Simulation summary

Q: What does PBE0-D3(BJ)/SMD//B3LYP-D4 give for the aqueous cleavage of the Ge-Ge bond of Ge(OGeH3)(GeH3)2-GeH3 (a cluster model of germanium under its native oxide) by F⁻ (3 further explicit waters, etchant at 1 mol/L, direct path with no adduct) (remark: this method missed its lab check; ωB97M-V's barriers for Ge and SiGe are far above those from measured etch rates)?
A: The Gibbs free energy barrier at 25 °C (largest rise from the reactants or any preceding minimum) is 143.4 kJ mol⁻¹ and the lg(k/s⁻¹) per bond from Eyring theory at 25 °C and c(etchant) = 1 mol/L is -12.3.

Task: estimate the PBE0-D3(BJ)/SMD//B3LYP-D4 result for the aqueous cleavage of the Cd-S bond of Cd(OH)(H2O)2-SH (a cluster model of CdS) by HCl (3 further explicit waters, etchant at 1 mol/L, its parts already together, a path on which the metal first binds the new group) (remark: this method missed its lab check; the metal has fewer neighbors than in many solids, so may react far more easily than its film; the metal may hold too few waters; ωB97M-V's barriers on metals are below measured ones).
Answer: Gibbs free energy barrier at 25 °C (largest rise from the reactants or any preceding minimum) 67.4 kJ mol⁻¹ and log10 of the reaction rate per bond in 1/s from the Eyring equation at 25 °C with the preassociated etchant complex at 1 M 1.0

Task: estimate the LC-ωPBE-D3(BJ)/SMD//B3LYP-D4 result for the cleavage of the Si-O bond in the HSQ model cluster SiH2(OSiH3)-OSiH3 by aqueous F⁻ (3 further explicit waters, etchant at 1 mol/L, associative path) (remark: this method missed its lab check; rough, as its top isn't a saddle).
Answer: Gibbs free energy barrier at 25 °C (largest rise from the reactants or any preceding minimum) 74.5 kJ mol⁻¹ and lg(k/s⁻¹) per bond from Eyring theory at 25 °C and c(etchant) = 1 mol/L -0.3

Q: What does ωB97M-V/C-PCM//B3LYP-D4 give for the reaction of H3PO4 with SiF3–OSi(OH)3 (model compound for SiO2) that cleaves the Si–O linkage in aqueous solution (6 further explicit waters, etchant at 1 mol/L, an alternative to the lowest path found, associative path) (remark: this method missed its lab check)?
A: The Gibbs free energy barrier at 25 °C (largest rise from the reactants or any preceding minimum) is 61.8 kJ mol⁻¹.